Calculated properties

The reaction Al-O + HCl → Al-Cl + H-O of one molecule with one Al-O bond in Al₃O₃N in non-crystalline form (at one 1.76 Å bond picked as typical, with the attacked Al bonded to 2 O and 2 N, and the leaving O to 3 Al at angles of 93° and 137° to the bond, at the transition state) was studied in r2SCAN+rVV10 (remark: a learned potential made the glass; other bonds change too; the attacked bond doesn't fully break), where its Bader charge on the attacked Al atom equals 2.44 e, its Bader charge q(O) of the leaving atom equals -1.62 e, its partial charge (Bader) on the molecule's Cl equals -0.54 e and its AIM charge on the hydrogen atom being transferred equals 0.39 e.